RPBE on rescaled r2SCAN geometries gives an unsupported (111) film with a thickness of 0.71 nm, made of elemental silver (Fm-3m) (3-atomic-layer slab, ordered O adsorption on the top side at a coverage of 6.9 × 10¹⁴ atoms/cm², conduction along [1-21] at 300 K) (remark: not checked against measurements) a width-normalized ballistic conductance at ΔEF = -0.2 eV of 4.58 G₀/nm, a width-normalized ballistic conductance at ΔEF = -0.1 eV of 4.99 G₀/nm, a width-normalized ballistic conductance at ΔEF = +0.1 eV of 5.83 G₀/nm and a width-normalized ballistic conductance at ΔEF = +0.2 eV of 5.95 G₀/nm.